Calculated properties

Mg2La2Sb2N (space group I4/mmm, tetragonal), neutral La self-interstitial (La_i), 35-atom cell, from the pure elements / DFT (PBEsol) / E_f 3.28 eV
Li2H4O2BrI (space group Pmm2, orthorhombic), neutral H-site vacancy (V_H) (site 1 of 2), 40-atom cell, from the pure elements / vdW-DF2 / E_f 1.67 eV